At the PBEsol level, Mg₂Rh₅ZnB₂ (space group P4/mbm) shows a mean linear thermal expansion at 300 K in the full quasi-harmonic approximation by PBEsol of 9.8 10⁻⁶/K and a share of the other modes' expansion at 300 K that stiffening modes cancel, by PBEsol of 0.0 %. At the HSE06 level, cubic LiRaH<sub>3</sub> (space group Pm-3m) shows a calculated band gap of 3.38 eV. According to r2SCAN with spin-orbit coupling, orthorhombic ThAs<sub>2</sub> (thorium diarsenide) (space group Pnma) has an inversion energy by r2SCAN (negative if inverted) of 0.22 eV. At the HSE06 level, orthorhombic SbSeBr (antimony selenide bromide) (space group Pnma) shows a calculated least direct gap of 2.07 eV, a density of 4.85 g/cm³ and an energy above competing phases of -19 meV/atom. In experiments on SbSeBr (Pnma), the density is 5.57 g/cm³ (298 K, X-ray). At the r2SCAN level, TlBaLaF6 (space group P-6) shows an electronic permittivity of 2.84, a lowest optical vibration of 9 cm⁻¹ and a top vibration frequency of 386 cm⁻¹. According to r2SCAN+rVV10, tetragonal SrTa<sub>2</sub>Cl<sub>12</sub> (space group P-4) has an energy of formation of -1.90 eV/atom. At the r2SCAN+D4 with independent particles and HSE06's gap level, monoclinic GeAsS (space group C2/m) shows a spread of the onset of absorption between polarisations of 1.35 eV. At the HSE06 level, rhombohedral PbTi(BO<sub>3</sub>)<sub>2</sub> (space group R-3) (remark: without LO-TO splitting) shows a top optical phonon of 1244 cm-1.